First-principles data

Within DFT-PBEsol, As1 H1 Hg1 Sr1 [P3m1] is found to have a Debye temperature from elastic constants of 240.0 K. Ag1 Cs1 K2 O2 [I4/mmm] was studied in DFT-PBEsol, where its Debye temperature from elastic constants equals 188.5 K. Within DFT-PBEsol, Ge4 Hf1 Mo1 [C2/m] is found to have a Debye temperature from elastic constants of 437.6 K. Ga2 S1 Se1 Te1 [Cc] was studied in LC-ωPBE, where its Debye temperature from elastic constants equals 230.9 K. Within DFT-PBEsol, Ag2 Cd1 La1 [R-3m] is found to have a Debye temperature from elastic constants of 184.6 K. Within DFT-PBEsol, AgInSnTe4 [I-4] is found to have a Debye temperature from elastic constants of 161.6 K. Al1 Ni2 Sb1 Zr2 [I-42d] was studied in DFT-PBEsol, where its Debye temperature from elastic constants equals 427.9 K. Al2 Ti5 [C2/m] was studied in DFT-PBEsol, where its Debye temperature from elastic constants equals 498.0 K. Within HISS, ordered AgInS0.5Se1.5 [C2] is found to have a Debye temperature from elastic constants of 194.3 K. Lu2 Sb1 Te1 [P4/mmm] was studied in DFT-r2SCAN, where its Debye temperature from elastic constants equals 231.1 K. Within DFT-PBEsol, Br2 Cd1 Cl1 Rb1 [P21/m] is found to have a Debye temperature from elastic constants of 140.3 K. Ag2 Cl6 Ra1 [Immm] was studied in DFT-r2SCAN, where its Debye temperature from elastic constants equals 164.0 K. Ge2SnS4 [C2/m] was studied in PET-OMAD-S (machine-learned potential), where its Debye temperature from elastic constants equals 286.6 K. Cu1 P1 Y1 [P-6m2] was studied in HISS, where its Debye temperature from elastic constants equals 475.2 K. Within DFT-PBEsol, Al1 Au1 Ca1 In1 [Cmc21] is found to have a Debye temperature from elastic constants of 286.8 K. ordered Cs0.5Rb1.5Se [P-4m2] was studied in HSEsol, where its Debye temperature from elastic constants equals 130.1 K. NbVW [P-3m1] was studied in PET-MAD-S 1.6 (machine-learned potential), where its Debye temperature from elastic constants equals 269.1 K. CaSnSeO6 [P312] was studied in DFT-PBEsol, where its Debye temperature from elastic constants equals 471.7 K. Within PET-OMat-S (machine-learned potential), Al4 As1 B2 N4 P1 [Cm] is found to have a Debye temperature from elastic constants of 756.9 K. I5 Li3 Tl2 [C2/m] was studied in MACE-MPA-0 (machine-learned potential), where its Debye temperature from elastic constants equals 108.4 K. La4Cr4SeS [C2/m] was studied in DFT-PBEsol (remark: not the ground state; doubtful), where its Debye temperature from elastic constants equals 274.2 K. ordered Sn0.25Ge0.125Si0.625 [P3m1] was studied in DFT-PBEsol, where its Debye temperature from elastic constants equals 367.4 K. Within BEEF-vdW, Cu1 Rb1 Te1 [P63/mmc] is found to have a Debye temperature from elastic constants of 194.1 K. Sr2CuAgF8 [Fmmm] was studied in DFT-PBEsol, where its Debye temperature from elastic constants equals 316.1 K.